DFT results

H atom transfer from adsorbed CH3CH to the Si-terminated Mo3Si(110) surface, leaving CH2CH* by harmonic transition-state theory on r2SCAN+rVV10//rev-vdW-DF2 (remark: the same calculation in rev-vdW-DF2 missed its lab check on barriers) => log₁₀ of the forward rate constant k_f (s⁻¹) at 200 °C 7.7, log₁₀ of the forward rate constant k_f (s⁻¹) at 300 °C 8.5, log₁₀ of the forward rate constant k_f (s⁻¹) at 400 °C 9.1, 300 °C reverse rate constant per site at unit coverages, log10(k/s⁻¹) 10.3
β-Ga2O3:Br (C2/m) with [Br] = 3.2×10²¹ cm⁻³ (5.56% of the O sites), periodic array of neutral dopants, site beside 3 Ga (1 of them tetrahedral), at the undoped r2SCAN lattice, no spin-orbit coupling by LAK on r2SCAN geometries (remark: not checked against measurements; forms that distort the whole host were lower) => change in energy with doping of the lowest level arising from valence band edge splitting -0.346 eV, VBM spectral weight (lowest split component) 15 %, doping-induced shift of the second-lowest VBM-derived level 0.231 eV, spectral weight carried by the second-lowest component of the split valence band maximum 65 %
Y-substituted Al0.75Sc0.25N in the layered hexagonal phase, kept flat, with Y at 16.7% cation-site occupancy, Al28Sc12Y8N48 SQS supercell, one configuration, coherent with wurtzite (0001) at +3% biaxial strain by r2SCAN+rVV10 => effective coordination number of N 4.0, mean interatomic distance from N to its bonded neighbors 2.011 Å
heavily In-doped Si3Ge (P-4m2) with 1.04% substitution on the Si sublattice (3.8×10²⁰ cm⁻³), ordered alloy, periodic array of neutral dopants, site beside 2 Si and 2 Ge, at the undoped r2SCAN lattice, site symmetry mm2, no spin-orbit coupling by DFT (r2SCAN) (remark: not checked against measurements; another form is close in energy, and other methods may prefer it) => E_VBM − E_F of the pure host at equal hole concentration with a homogeneous compensating background charge 0.187 eV
the gas-phase dissociative ionization e⁻ + Pt(CO)2(PH3) → Pt(CO)(PH3)⁺ + CO + 2 e⁻ by B2GP-PLYP-D3(BJ)//ωB97X-D3(BJ) (remark: not checked against measurements) => thermodynamic energy threshold E_thr at 0 K 9.21 eV
amorphous InGaZnO4 cooled from the melt at 3 K/ps, Ga atom (bonded to 5 O at 1.87 to 2.07 Å), melt-quench model no. 4, without defects by LAK on r2SCAN geometries (remark: such values missed their lab check; a learned potential made the glass) => ⁷¹Ga C_Q 8.1 MHz
the reaction BH2OC(CH3)(CHC(CH3)(O))* → acac* + BH2* on Mo(110), acac: acetylacetonate by optB88-vdW//rev-vdW-DF2 (remark: the same calculation in rev-vdW-DF2 missed its lab check) => reaction barrier measured from the adsorbed reactant 0.49 eV, transition-state level on the energy profile, with the gas-phase reactant as zero -2.72 eV
gaseous RhFCl⁻, triplet, anion of: chlorofluororhodium by ωB97X-D3(BJ) => rhodium–fluorine distance 1.980 Å, rhodium–chlorine distance 2.295 Å, θ_Cl-Rh-F 180 °